Computed values

| Compound | Theory | Remark | E(substitutional Nb) − E(most stable Nb state there) [eV] | E(Nb_Rh + V_Rh pair) − E(most stable Nb state there) [eV] |
|---|---|---|---|---|
| Nb diffusion along the Σ11 (113)[1-10] symmetric tilt grain boundary in fcc Rh | PBEsol | the same calculation in r2SCAN missed its lab check | 0.00 | 1.51 |